Simulation summary

At the HSE06 on r²SCAN geometries level, an O atom (bonded to 2 Ga and 1 Zn; to 3 Ga without the defect; 3.20 Å from the defect) at an O vacancy holding one H (charge -1; as H on metal; the missing O was bonded to 1 In, 2 Ga and 1 Zn; nearest metals Zn at 1.5 Å, Ga at 1.8 Å, Ga at 2.1 Å, Zn at 2.6 Å and In at 3.6 Å) in amorphous indium gallium zinc oxide with an atomic ratio of In:Ga:Zn = 2:3:1 (remark: such values missed their lab check; a learned potential made the glass; metals trap two of the electrons, and in HSE06 such forms are almost never as stable as charge +1; the sign means little, as η is near 1) shows a ¹⁷O quadrupole coupling constant (C_Q) of 4.69 MHz.
According to optB88-vdW//rev-vdW-DF2, the reaction Al(N(CH3)2)2(Cp)* → Al(N(CH3)2)2* + (Cp)* on Al-terminated θ-CuAl2(001) (remark: the same calculation in rev-vdW-DF2 missed its lab check) has an activation energy from the adsorbed reactant of 0.65 eV and an ETS − E(gas-phase reactant) of -2.09 eV.
At the HSE06 on r²SCAN geometries level, an In atom (bonded to 4 O at 2.05 to 2.07 Å) in reduced-density amorphous InGaZnO₄ (ρ = 4.75 g cm⁻³) (defect-free, melt-quenched sample 2) (remark: such values missed their lab check, which had only other elements; a learned potential made the glass) shows a C_Q(¹¹⁵In) of 133 MHz.
At the PBEsol + defect scattering theory level, interstitial S in NiAl in Pm-3m (remark: not checked against measurements) shows a dρ_0/dc (c → 0) of 13.4 μΩ cm per at.%.